gas-phase reaction BMe2(StBu) → BMe2(SH) + Me2C=CH2; PBE0-D3(BJ) (remark: not checked against measurements); reaction enthalpy at 298 K 76.0 kJ mol⁻¹; reaction entropy change at 298 K, 1 bar 182 J/(mol K)